DFT results

When Co7Ag in Fm-3m (on the lattice of Co7Cu) is calculated with r2SCAN meta-GGA, the density of states within about 0.2 eV of the Fermi energy is 0.946 states/eV per atom, the spin polarisation near the Fermi level is -73.34 % and the maximum local spin moment is 1.903 μ_B.
When SrPtTe in I41md is calculated with r2SCAN meta-GGA, the frequency of the lowest Γ-point optical mode (negative values denote imaginary frequencies) is 30.96 cm⁻¹.